Simulation summary

Task: estimate the r2SCAN, harmonic result for LiBaSb in P6_3/mmc.
Answer: ratio of the lowest phonon gap's upper edge to its lower (1 if there is no gap) by r2SCAN 1.75, top of the phonon spectrum by r2SCAN 341 cm⁻¹ and lowest optical phonon at Γ (negative if imaginary) by r2SCAN 64 cm⁻¹

Q: What does r2SCAN+rVV10 give for TlLuTe2 in R-3m?
A: The volume is 33.2 Å³/atom.

Task: estimate the r2SCAN result for Ti3AlN in Pm-3m.
Answer: net magnetic moment 0.00 μB/atom

Q: What does r2SCAN give for hexagonal lithium zinc antimonide?
A: The highest zone-centre line's slope with pressure is 5.74 cm⁻¹ per GPa, the highest zone-centre line's Grüneisen parameter is 1.12, the highest Raman-active line's slope with pressure is 8.49 cm⁻¹ per GPa, the least Grüneisen parameter of a zone-centre line above 50 cm⁻¹ is 0.54, the bulk modulus under hydrostatic pressure is 51 GPa and the highest vibration at Γ, without the longitudinal shift is 262 cm⁻¹.

In the lab, K2ZrF6 (C2/c) shows a refractive index of 1.465 (monoclinic).
Task: estimate the HSE06, on the structure from r2SCAN+rVV10, of the electrons alone, at long wavelengths result for K2ZrF6 (potassium hexafluorozirconate) in C2/c.
Answer: refractive index in HSE06 1.484 and birefringence in HSE06 0.028

Q: What does isotropic Eliashberg theory in PBEsol give for L10 TiGa in P4/mmm?
A: The superconducting temperature by isotropic Eliashberg theory is 0.1 K.

Q: What does r2SCAN+rVV10 give for KLuSe2 in R-3m?
A: The volume is 27.5 Å³/atom.

Q: What does r2SCAN give for D019 MoRh3 in P6_3/mmc?
A: The formation energy is -0.26 eV/atom.